Crystal & Space group & Case & Theory & Remark & Result \\
\hline
ordered Zr$_{0.5}$Ti$_{0.5}$B$_{2}$ & P6/mmm & - & r²SCAN+rVV10 & - & density of states within about 0.2 eV of the Fermi energy 0.119 states/eV per atom; orientationally averaged unscreened plasma frequency 4.097 eV; ab-plane unscreened plasma frequency 4.279 eV; bare c-axis plasma frequency ω$_{p}$,c 3.706 eV; (ρλ)_avg over directions 22.65 10⁻¹⁶ Ω m²; product of resistivity and electron mean free path in the ab plane 20.22 10⁻¹⁶ Ω m² \\
Ag2Zn & Fmmm & - & r2SCAN meta-GGA & - & density of states within about 0.2 eV of the Fermi energy 0.265 states/eV per atom; average Fermi velocity 11.82 10⁵ m/s \\
Co$_{4}$Rh & I4/m & (001)-plane biaxial strain: +1% & r2SCAN meta-GGA & - & density of states within about 0.2 eV of the Fermi energy 0.774 states/eV per atom; spin polarization ratio near the Fermi energy -63.17 %; largest single-site spin moment (m$_{max}$) 2.021 μB; strain energy 1.230 meV per atom \\
TiBC & P6$_{3}$/mmc & - & HSE06 hybrid DFT & - & density of states within about 0.2 eV of the Fermi energy 0.402 states/eV per atom \\
CMo$_{2}$ & P$\bar{3}$m1 & (10$\bar{1}$0)-plane biaxial strain: +1.5% & WC & - & density of states within about 0.2 eV of the Fermi energy 0.501 states/eV per atom; average Fermi velocity 6.105 10⁵ m/s; strain energy 9.671 meV per atom; average in-plane stress (tensile positive) 8.101 GPa \\
FeB-type HfSi & - & - & HSE12s & - & density of states within about 0.2 eV of the Fermi energy 0.178 states/eV per atom \\
CuZn$_{3}$Te$_{4}$ & P$\bar{4}$3m & (110)-plane biaxial strain: +2% & HSE06 hybrid DFT & doubtful: the k-mesh, or the interpolation on it, may be too coarse & density of states within about 0.2 eV of the Fermi energy 0.399 states/eV per atom \\
LaRu2GeP & I4mm & +2% biaxial strain in the (001) plane, other dimensions held & DFT (PBEsol) & - & density of states within about 0.2 eV of the Fermi energy 0.435 states/eV per atom; strain energy 16.38 meV per atom; average in-plane stress (tensile positive) 7.267 GPa \\
TiZr3N4 & Pmmm & - & r2SCAN meta-GGA & - & density of states within about 0.2 eV of the Fermi energy 0.357 states/eV per atom \\
HgP$_{2}$ & I4$_{1}$22 & - & DFT (PBEsol) & - & density of states within about 0.2 eV of the Fermi energy 0.079 states/eV per atom; C$_{11}$ 62.02 GPa; C$_{12}$ 42.43 GPa; C$_{13}$ 44.80 GPa; C$_{33}$ 107.3 GPa; isotropic shear modulus μ (Hill approximation) 10.84 GPa \\
GaMg$_{2}$Ge & R3m & - & TM & - & density of states within about 0.2 eV of the Fermi energy 0.398 states/eV per atom; average Fermi velocity 7.974 10⁵ m/s \\
CoTe & P6$_{3}$/mmc & - & MS-PBEl & - & density of states within about 0.2 eV of the Fermi energy 0.708 states/eV per atom; average Fermi velocity 3.725 10⁵ m/s \\